* Si3N4/Al0.25Ga0.75N (polar faces), Al atom (bonded to 3 N at 1.76 to 1.89 Å; 2.2 Å from the defect's centre; 1.1 Å into the Al0.25Ga0.75N from the interface at the N face (000-1) of Al0.25Ga0.75N) at an N vacancy (charge +1; 3.3 Å into the Al0.25Ga0.75N from the interface at the N face (000-1) of Al0.25Ga0.75N) in a stack: HSE06 hybrid DFT (remark: one small model of the interface) ground-state Al partial charge from intrinsic atomic orbitals 1.02 e